Computed values

Pt3Pd7 [C2/m] by r2SCAN+SOC (remark: doubtful: it includes the strain energy of another functional's geometry) -> formation energy -0.03 eV/atom